Crystal  Symmetry  System  Method  Remark  Result
Li2ZrF6 (lithium zirconium fluoride)  P-31m, trigonal  (10-11) facet, 6.3 Å film  HISS  -  theoretical direct band gap 10.21 eV
Pt2NiCu9  P-3m1  Pd substituting for Pt, 1 in 6  MACE-MPA-0 (machine-learned potential)  -  substitution energy 0.12 eV
NbVMo2 intermetallic  Fm-3m, cubic  (110) facet, 8.8 Å film  PBEsol  -  E_vac − EF 4.57 eV
Pd2In intermetallic  Pnma, orthorhombic  (010) facet, 8.4 Å film  HSE06  doubtful: it includes the strain energy of another functional's geometry  surface formation energy 1.27 J/m^2